First-principles data

Q: What does r²SCAN give for Mg2Ta2O7 (space group Fd-3m)?
A: The Voigt–Reuss–Hill shear modulus is 95.79 GPa, the VRH Young's modulus is 237.7 GPa, the elastic stiffness c11 is 293.1 GPa, the elastic stiffness c12 is 82.59 GPa and the elastic stiffness c44 is 89.96 GPa.

Task: estimate the PET-OMAD-S (machine-learned potential) result for MgScAl6 (space group P4/mmm) ((001)-plane biaxial strain: -1%).
Answer: E(ε) − E(0) 1.534 meV atom⁻¹ and half-trace of the in-plane stress tensor (compression negative) -1.477 GPa

Task: estimate the r2SCAN+SOC result for UPb2 (space group Cmmm).
Answer: net spin moment 0.94 μB/atom

Task: estimate the r²SCAN result for Ge2SnSSe2 (space group C2) (C2-type order, 50% pairs of dissimilar atoms).
Answer: atomic volume 24.3 Å^3/atom

Q: What does SevenNet-0+D3(BJ) (machine-learned potential) give for CdSnCl6 (space group R-3)?
A: The Voigt–Reuss–Hill shear modulus is 15.42 GPa, the VRH Young's modulus is 39.67 GPa, the elastic stiffness c11 is 47.37 GPa, the elastic stiffness c12 is 18.36 GPa, the elastic stiffness c13 is 22.26 GPa and the elastic stiffness c33 is 61.36 GPa.

Task: estimate the GW (G0W0@r2SCAN) result for Al6BAs7 (space group R3m).
Answer: theoretical energy band gap 1.25 eV

Task: estimate the SOGGA11-X result for Ag2MnF6 (space group C2/m).
Answer: net spin moment 0.33 μB/atom

Q: What does GGA-PBEsol give for Al2Ga2N2PAs (space group Amm2) (Amm2-type order, 50% pairs of dissimilar atoms)?
A: The ΔE_f is -0.44 eV per atom.

Task: estimate the GGA-PBEsol result for SrMg2Ir4Si4 (space group I-42m) (at 7.5 GPa).
Answer: atomic volume 17.0 Å^3/atom

Q: What does v2-sregTM give for CoNi2Cu2 (space group P-3m1)?
A: The theoretical energy band gap is 0.00 eV.

Task: estimate the r2SCAN+rVV10 result for Cr2AlInSe6 (space group Cm) (antiferromagnetic order between adjacent (001) planes).
Answer: max. atomic spin moment m_s 3.165 μB and E − E(FM start) 5.29 meV per Cr atom

Task: estimate the MACE-MPA-0 (machine-learned potential) result for Ba2SrRuS6 (space group I4/m).
Answer: atomic volume 25.7 Å^3/atom

Q: What does GGA-PBEsol give for UIr2Si2 (space group P4/nmm) (remark: not the ground state)?
A: The net spin moment is 0.21 μB/atom.

Q: What does HSE03 give for TaNi2B4 (space group Immm)?
A: The theoretical energy band gap is 0.00 eV.

Task: estimate the r²SCAN result for NaBBr4 (space group Cmcm).
Answer: harmonic mean of the directional hole effective masses 2.336 mₑ

Task: estimate the r²SCAN result for BaSrPb (space group P4/nmm) (in the unit cell of BaCaPb).
Answer: average distance from each atom to its closest neighbor 3.347 Å and Sr-site bond length averaged over the 4 nearest neighbours 3.338 Å